Relaxed structures from a DFT study of interstitial O near the interface of Al2O3 on GaN(0001)

They can include metastable forms and reference structures, such as a clean host or a free molecule. Learned potentials proposed many of the starting structures, and made any amorphous part.

A periodic cell (Al52Ga75H4N75O80, charge +2, net moment 2 μB), relaxed in HSE06:
286
Lattice="11.4785 0 0 -0.4415 11.47 0 -0.3313 -0.3754 23.6772" pbc="T T T"
N 7.855 5.5 0.043
N 0.79 10.088 0.042
N 8.736 2.462 0.114
N 2.521 4.008 0.073
N 10.948 4.787 0.134
N 6.531 0.177 0.229
N 0.331 1.693 0.193
N 4.739 6.268 0.168
N 6.955 8.558 0.154
N 3.896 9.365 0.184
N 1.676 7.066 0.26
N 10.039 7.835 0.299
N 9.151 10.893 0.286
Ga 5.152 1.488 0.667
Ga 2.152 2.2 0.695
Ga 7.348 3.741 0.667
Ga 4.304 4.472 0.745
Ga 2.54 10.631 0.736
Ga 8.29 0.737 0.839
Ga 10.469 3.01 0.769
Ga 1.222 5.244 0.795
Ga 9.569 6.006 0.801
Ga 6.546 6.752 0.761
Ga 3.475 7.576 0.814
Ga 0.336 8.36 0.834
Ga 5.659 9.835 0.814
Ga 10.963 11.343 0.788
Ga 8.677 9.088 0.879
N 5.175 1.451 2.663
N 2.105 2.21 2.673
N 10.495 2.977 2.724
N 7.387 3.735 2.672
N 4.298 4.497 2.714
N 1.223 5.267 2.742
N 6.519 6.79 2.723
N 2.533 10.63 2.708
N 10.95 11.384 2.735
N 8.275 0.705 2.769
N 9.605 6.02 2.759
N 3.431 7.568 2.756
N 0.347 8.336 2.778
N 8.713 9.099 2.81
N 5.633 9.866 2.754
Ga 6.497 0.194 3.35
Ga 3.424 0.945 3.329
Ga 0.348 1.706 3.348
Ga 5.632 3.224 3.321
Ga 7.828 5.504 3.342
Ga 4.755 6.278 3.349
Ga 8.717 2.495 3.358
Ga 2.542 3.982 3.353
Ga 10.94 4.752 3.372
Ga 1.671 7.044 3.378
Ga 10.048 7.809 3.376
Ga 6.935 8.572 3.373
Ga 3.858 9.363 3.357
Ga 0.789 10.123 3.384
Ga 9.17 10.904 3.364
N 6.506 0.191 5.308
N 3.413 0.945 5.301
N 0.34 1.699 5.319
N 8.731 2.486 5.324
N 5.635 3.234 5.291
N 2.531 3.991 5.323
N 10.944 4.749 5.336
N 7.835 5.523 5.302
N 4.753 6.296 5.314
N 1.663 7.039 5.338
N 6.932 8.592 5.318
N 3.848 9.361 5.321
N 0.774 10.118 5.345
N 9.174 10.913 5.316
N 10.048 7.818 5.354
Ga 8.272 0.7 5.938
Ga 5.177 1.459 5.927
Ga 7.395 3.748 5.94
Ga 4.307 4.505 5.914
Ga 9.598 6.003 5.918
Ga 6.525 6.802 5.935
Ga 3.429 7.568 5.941
Ga 0.357 8.324 5.927
Ga 8.697 9.133 5.881
Ga 5.616 9.881 5.932
Ga 2.54 10.641 5.947
Ga 11.373 -0.073 5.96
Ga 2.096 2.211 5.962
Ga 10.5 2.967 5.966
Ga 1.219 5.263 5.984
N 8.692 9.16 7.825
N 8.275 0.69 7.903
N 5.159 1.462 7.882
N 2.084 2.209 7.936
N 10.515 2.954 7.941
N 7.409 3.759 7.902
N 4.305 4.519 7.867
N 9.611 6.015 7.893
N 6.551 6.824 7.896
N 3.419 7.573 7.906
N 0.35 8.315 7.928
N 5.604 9.897 7.889
N 2.515 10.636 7.929
N -0.093 -0.099 7.955
N 1.21 5.271 7.978
Ga 9.998 7.845 8.252
Ga 6.492 0.216 8.525
Ga 8.727 2.467 8.521
Ga 5.627 3.244 8.482
Ga 2.569 3.987 8.541
Ga 4.778 6.298 8.473
Ga 6.946 8.638 8.484
Ga 3.852 9.364 8.512
Ga 0.776 10.085 8.491
Ga 9.16 10.901 8.549
Ga 3.415 0.949 8.559
Ga 0.344 1.673 8.612
Ga 10.907 4.745 8.582
Ga 7.853 5.539 8.558
Ga 1.679 7.054 8.584
N 9.754 8.083 10.184
N 5.625 3.255 10.412
N 4.84 6.303 10.401
N 6.906 8.704 10.433
N 6.46 0.264 10.479
N 3.38 0.928 10.521
N 8.735 2.469 10.465
N 2.609 3.976 10.51
N 7.864 5.534 10.543
N 3.81 9.377 10.462
N 9.2 10.946 10.52
N 0.363 1.572 10.626
N 10.914 4.652 10.568
N 1.785 7.02 10.594
O 0.819 9.961 10.613
Ga 7.369 3.71 11.04
Ga 1.243 5.198 11.048
N 10.452 7.406 10.978
Ga 10.483 2.85 11.149
Ga 4.389 4.554 11.073
Ga 6.553 6.874 11.075
Ga 3.587 7.568 11.078
Ga 5.569 9.959 11.053
Ga 8.227 0.732 11.162
Ga 5.137 1.538 11.154
Ga 2.124 2.221 11.208
Ga 8.543 9.309 11.183
Ga 2.614 10.655 11.219
Ga -0.566 11.289 11.342
Ga 9.541 5.704 11.471
Ga 0.654 8.205 11.546
H 8.279 0.577 12.695
O 6.643 7.407 12.825
O 4.773 1.924 12.924
O 7.308 3.346 12.857
O 4.793 4.763 12.915
O 1.067 5.044 12.871
O 3.941 7.516 12.879
O 9.132 8.886 12.873
O 5.318 10.018 12.871
O 1.826 2.455 13.032
O -0.195 10.617 13.04
O 10.371 2.994 13.074
O 2.545 10.791 13.073
O 9.027 6.044 13.225
O 0.362 7.845 13.343
Al 8.184 7.639 13.701
Al 5.597 3.277 13.752
Al 0.491 3.573 13.813
Al 5.338 8.404 13.818
Al 8.691 2.897 13.911
Al 4.102 6.076 13.906
Al 4.15 10.905 13.967
Al 0.887 6.314 14.098
Al 10.594 9.175 14.146
Al 1.14 11.135 14.33
Al 2.848 2.378 14.511
O 8.648 1.304 14.724
O 2.531 6.137 14.762
O 7.002 8.627 14.845
O -0.288 5.14 14.854
O 5.533 0.482 15.014
O 4.142 3.54 15
Al 9.345 5.697 15.01
O 5.14 6.878 15.045
O 4.28 9.427 14.981
O 0.398 0.785 15.123
O 9.652 7.625 15.096
O 3.054 0.7 15.168
O 6.676 2.961 15.207
O 8.96 3.987 15.218
O 9.446 10.252 15.187
O 1.382 3.11 15.349
O 0.697 9.647 15.263
Al 10.137 0.514 15.371
Al 7.032 1.16 15.593
O 7.547 5.938 15.709
Al 7.979 9.645 15.944
Al 6.526 7.331 16.143
Al 7.446 4.202 16.315
Al 4.519 0.838 16.517
Al 2.493 6.5 16.497
Al 0.637 1.979 16.637
O 7.273 11.097 16.553
Al 4.333 3.932 16.734
Al -0.111 5.076 16.659
O 0.774 6.566 16.683
Al 4.096 9.168 16.675
O 10.334 1.484 16.814
O 2.621 8.221 16.834
Al 0.984 9.053 16.896
O 9.772 5.824 16.95
Al 9.614 7.603 17.063
O 7.977 8.281 17.079
O 6.166 1.436 17.203
O 3.81 2.34 17.293
O 5.91 4.492 17.371
O 3.217 5.192 17.414
O 5.34 8.05 17.356
O 10.766 8.889 17.443
O 0.061 3.574 17.516
O 3.989 10.757 17.468
O 8.515 3.827 17.785
Al 9.553 2.454 18.032
Al 7.153 0.358 18.081
O 1.505 1.363 18.093
O 1.545 9.83 18.471
O 8.506 1.176 18.749
Al 9.059 5.348 18.716
Al 3.319 2.317 18.997
O 9.682 7.194 18.988
Al 5.07 7.679 19.077
Al 10.285 9.331 19.122
Al 1.54 -0.032 19.197
Al 5.884 4.636 19.207
O 5.911 10.791 19.253
O -0.628 11.032 19.311
Al 0.316 3.471 19.395
O 2.142 3.662 19.37
O 10.716 4.963 19.433
Al 2.922 5.315 19.38
O 4.639 6.01 19.408
O 1.646 6.638 19.401
O 3.739 8.81 19.423
O 8.687 10.12 19.365
Al 4.094 10.648 19.376
O 10.565 2.203 19.491
O 3.388 0.594 19.599
Al 9.866 0.509 19.692
O 4.809 3.269 19.675
O 7.527 5.202 19.709
Al 1.933 8.439 19.652
Al -0.217 6.665 19.832
O 6.494 8.1 19.945
Al 7.117 9.688 19.878
O 0.098 8.492 20.082
O 1.581 -0.296 21.134
O 0.528 3.633 21.313
O 3.033 5.148 21.296
O 3.969 10.616 21.325
O 9.318 0.635 21.416
O 6.73 2.098 21.351
O 3.4 2.283 21.545
O 5.795 4.776 21.53
O 2.028 8.632 21.467
Al 5.237 2.943 21.566
O 8.959 3.861 21.585
O 10.763 6.313 21.561
O 7.243 9.757 21.643
Al 3.156 0.452 21.678
Al 7.595 5.131 21.655
O 8.013 6.921 21.732
O 4.823 7.641 21.741
O 10.027 9.263 21.75
Al 0.473 9.589 21.772
Al 8.341 2.139 21.905
Al 2.231 3.645 21.856
Al 10.599 4.517 21.932
Al 6.625 8.07 21.892
Al 4.47 5.897 21.984
Al 3.652 8.998 22.006
Al 8.764 10.479 22.143
Al 9.618 7.528 22.151
H 6.234 -0.227 22.887
H -0.024 1.301 22.852
H 1.341 6.721 22.919
N 3.085 0.515 23.653
N 5.252 2.87 23.654

A periodic cell (Al52Ga75H4N75O80, charge +1, net moment 1 μB), relaxed in HSE06:
286
Lattice="11.4785 0 0 -0.4415 11.47 0 -0.3313 -0.3754 23.6772" pbc="T T T"
N 7.851 5.508 0.048
N 8.729 2.468 0.121
N 2.516 4.014 0.07
N 10.944 4.793 0.132
N 0.79 10.098 0.059
N 6.527 0.184 0.242
N 0.325 1.701 0.203
N 4.738 6.276 0.189
N 6.955 8.567 0.164
N 3.898 9.371 0.199
N 1.672 7.076 0.266
N 10.036 7.846 0.3
N 9.15 10.908 0.282
Ga 5.147 1.497 0.675
Ga 2.147 2.21 0.699
Ga 7.339 3.752 0.674
Ga 4.297 4.478 0.75
Ga 10.462 3.022 0.776
Ga 1.217 5.253 0.795
Ga 9.565 6.017 0.8
Ga 6.546 6.763 0.778
Ga 3.469 7.585 0.828
Ga 0.33 8.369 0.844
Ga 5.659 9.841 0.831
Ga 2.54 10.637 0.751
Ga 10.958 11.352 0.803
Ga 8.287 0.742 0.85
Ga 8.677 9.102 0.882
N 5.162 1.468 2.669
N 2.091 2.23 2.677
N 10.478 3.001 2.729
N 7.371 3.757 2.678
N 4.284 4.516 2.717
N 1.207 5.291 2.744
N 6.509 6.813 2.74
N 2.52 10.646 2.72
N 10.932 11.401 2.75
N 8.264 0.717 2.78
N 9.588 6.043 2.756
N 3.414 7.588 2.768
N 0.332 8.357 2.781
N 8.701 9.118 2.811
N 5.625 9.879 2.77
Ga 3.409 0.963 3.336
Ga 5.616 3.243 3.328
Ga 6.482 0.211 3.362
Ga 0.33 1.728 3.352
Ga 8.698 2.514 3.36
Ga 2.526 4.007 3.354
Ga 10.92 4.782 3.378
Ga 7.817 5.526 3.359
Ga 4.741 6.299 3.357
Ga 1.65 7.07 3.395
Ga 10.034 7.83 3.386
Ga 6.933 8.594 3.402
Ga 3.847 9.382 3.374
Ga 0.773 10.139 3.402
Ga 9.153 10.912 3.392
N 6.477 0.216 5.317
N 3.39 0.97 5.303
N 0.312 1.736 5.318
N 8.699 2.511 5.319
N 5.608 3.261 5.295
N 2.508 4.028 5.319
N 10.91 4.797 5.336
N 7.815 5.555 5.318
N 4.726 6.329 5.318
N 10.031 7.846 5.345
N 6.929 8.623 5.349
N 3.831 9.392 5.335
N 9.144 10.919 5.348
N 1.63 7.084 5.353
N 0.748 10.144 5.359
Ga 8.243 0.726 5.942
Ga 5.151 1.487 5.938
Ga 10.464 3.015 5.949
Ga 7.367 3.778 5.947
Ga 4.284 4.539 5.92
Ga 11.348 -0.039 5.965
Ga 2.076 2.246 5.95
Ga 1.19 5.302 5.981
Ga 9.574 6.064 5.962
Ga 6.496 6.833 5.952
Ga 3.4 7.602 5.953
Ga 0.307 8.357 5.982
Ga 8.705 9.124 5.959
Ga 5.6 9.905 5.957
Ga 2.513 10.668 5.963
N 11.344 -0.032 7.948
N 8.229 0.726 7.898
N 5.122 1.497 7.892
N 2.065 2.259 7.913
N 10.459 3.027 7.908
N 7.364 3.789 7.904
N 4.278 4.561 7.868
N 9.563 6.08 7.92
N 6.498 6.861 7.904
N 3.382 7.62 7.912
N 8.713 9.128 7.911
N 5.581 9.924 7.914
N 2.48 10.674 7.941
N 1.174 5.321 7.962
N 0.301 8.375 7.971
Ga 6.452 0.25 8.545
Ga 0.301 1.768 8.543
Ga 8.69 2.505 8.522
Ga 5.588 3.278 8.502
Ga 2.536 4.041 8.521
Ga 4.728 6.345 8.491
Ga 6.931 8.662 8.52
Ga 3.819 9.404 8.542
Ga 0.727 10.156 8.521
Ga 9.11 10.921 8.52
Ga 3.375 0.985 8.566
Ga 10.861 4.811 8.567
Ga 7.8 5.575 8.555
Ga 1.638 7.111 8.582
Ga 10.009 7.843 8.587
N 5.576 3.289 10.438
N 4.736 6.372 10.419
N 6.397 0.299 10.496
N 3.32 0.961 10.531
N 0.296 1.784 10.505
N 8.698 2.506 10.463
N 2.567 4.05 10.48
N 10.835 4.832 10.548
N 7.772 5.58 10.526
N 6.941 8.723 10.459
N 3.77 9.427 10.49
N 9.109 10.926 10.45
N 1.646 7.119 10.582
N 10.021 7.827 10.551
O 0.689 10.141 10.642
Ga 7.343 3.761 11.047
Ga 1.187 5.274 11.005
Ga 8.185 0.733 11.148
Ga 2.069 2.29 11.139
Ga 10.418 3.036 11.133
Ga 4.342 4.607 11.078
Ga 6.47 6.92 11.068
Ga 3.456 7.635 11.113
Ga 8.722 9.171 11.136
Ga 5.577 9.97 11.074
Ga 11.186 0.092 11.159
Ga 5.07 1.57 11.175
Ga 9.484 6.071 11.287
Ga 0.249 8.216 11.327
Ga 2.527 10.68 11.255
H 8.237 0.62 12.677
O 1.116 5.024 12.829
O 6.573 7.416 12.834
O 7.285 3.352 12.854
O 4.774 4.786 12.923
O 3.888 7.541 12.902
O 5.308 10.028 12.889
O 4.67 1.967 12.974
O 1.834 2.434 12.965
O 9.106 8.957 12.954
N 10.976 0.067 13.093
O 10.398 3.041 13.062
O 2.545 10.747 13.117
O 9.039 6.157 13.158
O 0.229 7.8 13.195
O -0.107 10.466 13.314
Al 8.126 7.678 13.663
Al 5.607 3.301 13.767
Al 0.555 3.561 13.777
Al 5.306 8.426 13.83
Al 8.706 2.907 13.889
Al 4.083 6.099 13.91
Al 0.894 6.342 13.969
Al 4.167 10.935 13.998
Al 10.589 9.014 14.285
Al 2.956 2.297 14.374
Al 1.327 10.935 14.566
O 8.694 1.305 14.684
O 2.492 6.161 14.757
O -0.22 5.22 14.867
Al 9.378 5.74 14.948
O 7.009 8.63 14.859
O 5.629 0.491 14.991
O 4.165 3.523 14.999
O 4.276 9.448 15.011
Al 10.314 0.502 15.121
O 5.113 6.892 15.071
O 3.217 0.621 15.155
O 6.717 2.969 15.202
O 8.979 4.042 15.157
O 9.687 7.605 15.158
O 1.446 3.017 15.266
O 0.816 9.372 15.328
O 9.529 10.224 15.269
O 0.645 0.575 15.361
Al 7.118 1.156 15.577
O 7.561 5.96 15.701
Al 8.027 9.647 15.949
Al 6.538 7.343 16.148
Al 7.481 4.221 16.287
Al 4.615 0.83 16.514
Al 2.54 6.475 16.496
O 7.26 11.065 16.536
O 10.401 1.604 16.595
Al 0.727 1.972 16.622
Al 4.353 3.9 16.727
Al -0.069 5.151 16.669
Al 4.139 9.167 16.706
O 0.814 6.672 16.809
O 2.738 8.149 16.929
O 9.793 5.809 16.969
Al 0.996 8.761 16.968
Al 9.585 7.574 17.134
O 7.978 8.288 17.099
O 6.229 1.449 17.197
O 3.851 2.306 17.288
O 5.928 4.486 17.357
O 3.219 5.145 17.407
O 5.389 8.062 17.384
O 0.211 3.637 17.482
O 10.757 8.84 17.494
O 4.048 10.759 17.494
O 8.545 3.798 17.748
Al 9.587 2.408 17.906
Al 7.18 0.327 18.057
O 1.567 1.397 18.156
O 1.551 9.753 18.486
O 8.578 1.124 18.652
Al 9.08 5.295 18.723
Al 3.286 2.277 18.966
O 9.662 7.13 19.027
Al 5.088 7.672 19.089
Al 10.332 9.359 19.139
Al 1.588 -0.073 19.185
Al 5.891 4.614 19.185
O 5.958 10.793 19.273
O -0.591 11.052 19.297
O 10.589 2.202 19.387
Al 0.346 3.463 19.355
O 2.169 3.655 19.411
Al 2.943 5.3 19.396
O 4.653 6 19.397
O 1.663 6.62 19.45
O 8.73 10.111 19.405
Al 4.141 10.642 19.405
O 10.736 4.933 19.451
O 3.773 8.81 19.479
O 3.415 0.562 19.613
Al 9.899 0.526 19.674
O 4.808 3.259 19.67
O 7.534 5.158 19.706
Al 1.958 8.417 19.694
Al -0.218 6.645 19.849
Al 7.153 9.671 19.884
O 6.51 8.092 19.964
O 0.099 8.471 20.113
O 1.601 -0.319 21.138
O 0.525 3.595 21.312
O 3.051 5.14 21.313
O 9.334 0.655 21.397
O 6.729 2.092 21.352
O 3.998 10.618 21.357
O 5.798 4.772 21.544
O 2.04 8.623 21.501
O 3.41 2.269 21.558
Al 5.233 2.941 21.552
O 8.96 3.853 21.59
O 10.767 6.3 21.575
Al 3.168 0.444 21.688
Al 7.595 5.126 21.653
O 8.018 6.914 21.737
O 7.26 9.755 21.651
Al 2.234 3.632 21.842
O 4.835 7.633 21.76
O 10.041 9.27 21.769
Al 0.483 9.582 21.795
Al 8.337 2.141 21.914
Al 10.607 4.502 21.924
Al 6.635 8.069 21.904
Al 4.479 5.891 22.009
Al 3.67 8.995 22.02
Al 9.624 7.528 22.149
Al 8.777 10.493 22.136
H 6.227 -0.225 22.9
H -0.032 1.31 22.862
H 1.341 6.734 22.926
N 3.081 0.519 23.664
N 5.249 2.875 23.659

A periodic cell (Al52Ga75H4N75O80), relaxed in HSE06:
286
Lattice="11.4785 0 0 -0.4415 11.47 0 -0.3313 -0.3754 23.6772" pbc="T T T"
N 7.856 5.503 0.042
N 0.791 10.09 0.03
N 8.736 2.459 0.106
N 2.532 4.009 0.082
N 10.948 4.794 0.085
N 6.958 8.552 0.143
N 6.539 0.177 0.219
N 0.333 1.693 0.18
N 4.75 6.267 0.16
N 1.682 7.066 0.244
N 3.905 9.367 0.182
N 10.039 7.837 0.295
N 9.149 10.886 0.288
Ga 5.163 1.49 0.657
Ga 2.156 2.2 0.681
Ga 10.472 3.025 0.741
Ga 7.354 3.743 0.663
Ga 4.312 4.475 0.748
Ga 2.543 10.63 0.725
Ga 8.296 0.739 0.839
Ga 1.212 5.243 0.773
Ga 9.577 6 0.78
Ga 6.553 6.752 0.766
Ga 3.481 7.57 0.796
Ga 0.34 8.359 0.819
Ga 5.672 9.834 0.808
Ga 10.962 11.344 0.78
Ga 8.676 9.082 0.874
N 5.191 1.456 2.647
N 2.11 2.218 2.65
N 10.496 2.989 2.701
N 7.393 3.739 2.671
N 4.306 4.5 2.713
N 1.223 5.267 2.722
N 9.608 6.018 2.735
N 6.527 6.797 2.73
N 3.439 7.565 2.732
N 5.655 9.868 2.744
N 2.542 10.634 2.695
N 10.948 11.389 2.727
N 8.28 0.707 2.767
N 0.352 8.337 2.758
N 8.713 9.099 2.793
Ga 3.435 0.962 3.302
Ga 0.352 1.721 3.323
Ga 5.64 3.227 3.325
Ga 2.545 3.989 3.347
Ga 7.838 5.508 3.348
Ga 3.879 9.357 3.329
Ga 6.503 0.197 3.357
Ga 8.726 2.498 3.356
Ga 10.94 4.761 3.371
Ga 4.761 6.282 3.353
Ga 1.679 7.044 3.359
Ga 10.045 7.806 3.353
Ga 6.951 8.578 3.397
Ga 0.792 10.124 3.37
Ga 9.165 10.893 3.365
N 6.508 0.196 5.313
N 3.433 0.982 5.253
N 0.348 1.73 5.282
N 8.74 2.483 5.321
N 5.641 3.24 5.292
N 2.538 3.998 5.315
N 10.943 4.768 5.332
N 7.843 5.528 5.306
N 4.754 6.304 5.312
N 1.677 7.04 5.305
N 10.037 7.812 5.298
N 6.964 8.601 5.343
N 3.889 9.351 5.272
N 0.781 10.122 5.327
N 9.16 10.893 5.312
Ga 2.598 10.66 5.849
Ga 11.356 -0.037 5.898
Ga 5.184 1.467 5.945
Ga 7.403 3.752 5.942
Ga 4.312 4.515 5.922
Ga 6.527 6.809 5.942
Ga 3.428 7.587 5.943
Ga 0.328 8.29 5.887
Ga 8.278 0.696 5.952
Ga 2.104 2.216 5.958
Ga 10.508 2.985 5.967
Ga 1.226 5.274 5.983
Ga 9.604 6.035 5.952
Ga 8.743 9.104 5.955
Ga 5.633 9.881 5.956
N 0.317 8.288 7.826
N 2.605 10.678 7.757
N 11.36 -0.037 7.857
N 8.286 0.685 7.913
N 5.17 1.472 7.904
N 2.094 2.213 7.934
N 10.522 2.972 7.935
N 7.409 3.756 7.896
N 4.309 4.534 7.873
N 9.603 6.036 7.906
N 6.535 6.834 7.89
N 3.413 7.609 7.904
N 8.769 9.11 7.913
N 5.628 9.897 7.909
N 1.22 5.287 7.962
Ga 0.787 10.122 8.13
Ga 8.737 2.472 8.523
Ga 5.631 3.256 8.499
Ga 2.567 3.998 8.54
Ga 7.839 5.547 8.542
Ga 4.758 6.331 8.483
Ga 6.979 8.637 8.506
Ga 6.505 0.216 8.554
Ga 3.41 0.927 8.571
Ga 0.347 1.683 8.618
Ga 10.907 4.772 8.573
Ga 1.659 7.105 8.579
Ga 10.07 7.804 8.566
Ga 3.837 9.406 8.55
Ga 9.195 10.897 8.565
O 1.377 9.998 9.826
N 5.635 3.278 10.44
N 4.784 6.348 10.41
N 7.024 8.685 10.44
N 6.486 0.27 10.524
N 8.745 2.478 10.46
N 2.605 3.989 10.512
N 7.813 5.548 10.503
N 10.086 7.76 10.531
N 3.907 9.404 10.51
N 9.238 10.912 10.523
N 3.399 0.949 10.564
N 0.343 1.647 10.637
N 10.881 4.767 10.553
N 1.689 7.054 10.575
Ga 7.406 3.741 11.035
Ga 1.229 5.233 11.016
Ga 5.144 1.554 11.136
Ga 10.473 2.959 11.136
Ga 4.382 4.592 11.071
Ga 6.524 6.893 11.062
Ga 3.493 7.617 11.093
Ga 8.806 9.125 11.089
Ga 5.676 9.923 11.079
N 0.789 10.002 11.136
Ga 8.291 0.7 11.157
Ga 2.103 2.239 11.207
Ga 9.523 6.032 11.273
Ga 2.64 10.646 11.316
Ga -0.121 -0.131 11.43
Ga 0.311 8.165 11.384
H 8.347 0.669 12.698
O 6.629 7.408 12.821
O 7.35 3.389 12.867
O 4.796 4.82 12.919
O 1.147 5.02 12.85
O 3.895 7.512 12.896
O 9.12 9.001 12.923
O 5.387 9.95 12.905
O 4.75 2.082 12.957
O 1.894 2.455 13.125
O 10.416 2.999 13.061
O 9.015 6.158 13.117
O -0.293 10.83 13.241
O 2.658 10.951 13.195
O 0.232 7.871 13.26
Al 8.186 7.705 13.669
Al 5.706 3.428 13.762
Al 0.523 3.58 13.813
Al 5.354 8.323 13.823
Al 8.757 2.894 13.901
Al 4.019 6.081 13.935
Al 0.85 6.375 13.959
Al 4.245 10.763 14.002
Al 3.347 2.191 14.13
Al 10.586 9.25 14.126
Al 1.596 -0.225 14.4
O 8.68 1.312 14.748
O -0.374 5.383 14.737
O 2.438 6.197 14.788
Al 9.333 5.753 14.923
O 6.996 8.601 14.872
O 5.519 0.489 14.97
O 4.173 3.563 14.991
O 5.133 6.828 15.039
O 4.294 9.338 15.022
O 9.599 7.652 15.115
O 0.438 0.871 15.245
O 6.714 2.967 15.214
O 9.023 4.007 15.195
O 3.052 0.831 15.257
O 0.758 9.711 15.283
O 9.471 10.244 15.279
Al 10.17 0.502 15.398
O 0.864 3.414 15.549
Al 7.04 1.145 15.581
O 7.536 5.905 15.664
Al 7.997 9.598 15.981
Al 6.528 7.29 16.14
Al 7.507 4.198 16.322
Al 4.487 0.842 16.519
Al -0.112 4.799 16.466
O 7.244 11.059 16.543
Al 2.373 6.41 16.556
Al 0.552 1.998 16.709
Al 4.357 3.923 16.732
Al 4.045 9.092 16.709
O 10.293 1.361 16.914
O 2.53 8.16 16.872
Al 0.996 9.158 16.921
O 9.756 5.75 16.957
O 0.748 6.216 16.969
Al 9.649 7.529 17.038
O 7.989 8.225 17.112
O 6.152 1.407 17.177
O 3.83 2.352 17.326
O 5.937 4.485 17.368
O 3.278 5.182 17.434
O 5.322 8 17.358
O 10.81 8.83 17.437
O 3.958 10.726 17.442
O -0.204 3.48 17.695
O 8.491 3.77 17.81
Al 7.156 0.351 18.068
Al 9.605 2.451 18.093
O 1.488 1.41 18.164
O 1.569 9.873 18.497
Al 9.09 5.312 18.694
O 8.482 1.165 18.786
Al 3.287 2.323 18.999
O 9.728 7.178 18.996
Al 5.072 7.654 19.08
Al 10.273 9.27 19.108
Al 1.512 -0.015 19.234
Al 5.9 4.625 19.192
O 5.897 10.774 19.23
O -0.641 10.985 19.311
O 2.111 3.671 19.372
Al 2.93 5.298 19.381
O 4.652 5.995 19.444
O 3.744 8.799 19.401
O 8.678 10.082 19.351
Al 4.079 10.642 19.35
Al 0.28 3.42 19.474
O 1.683 6.634 19.479
O 3.393 0.597 19.607
O 10.542 2.132 19.623
O 10.652 4.91 19.635
Al 9.841 0.456 19.698
O 4.801 3.278 19.687
O 7.537 5.2 19.702
Al 1.94 8.435 19.655
Al -0.183 6.641 19.826
O 6.493 8.086 19.946
Al 7.103 9.678 19.866
O 0.116 8.493 20.081
O 1.573 -0.278 21.142
O 3.048 5.125 21.309
O 3.974 10.61 21.313
O 9.284 0.595 21.427
O 6.716 2.074 21.356
O 0.545 3.589 21.358
O 3.404 2.278 21.55
O 5.81 4.768 21.542
O 2.039 8.657 21.468
Al 5.238 2.944 21.556
O 8.936 3.849 21.598
Al 7.6 5.126 21.642
O 10.82 6.358 21.591
O 7.231 9.745 21.635
Al 3.167 0.451 21.666
O 8.027 6.915 21.727
O 4.823 7.639 21.739
O 10.023 9.261 21.744
Al 10.594 4.537 21.842
Al 0.469 9.589 21.755
Al 8.336 2.122 21.891
Al 2.243 3.636 21.873
Al 6.63 8.056 21.884
Al 4.481 5.889 21.972
Al 3.662 9.001 22.007
Al 9.631 7.528 22.146
Al 8.749 10.458 22.15
H -0.02 1.301 22.838
H 6.247 -0.224 22.877
H 1.333 6.718 22.904
N 3.094 0.513 23.644
N 5.257 2.872 23.652
